DFT results

Cd_B-doped cubic BN (F-43m) at 3.12% B-site occupancy (2.7×10^21 cm^-3), neutral dopants in a periodic supercell, undoped r2SCAN lattice parameters, without SOC by r2SCAN (remark: not checked against measurements) → ΔE_CBM (doped minus undoped, host cores aligned) 0.157 eV, unfolded spectral weight of the conduction band minimum 91 %, fraction of the conduction band edge state on cadmium 6.2 %, Ec(minority spin) − Ec(majority spin) 0.013 eV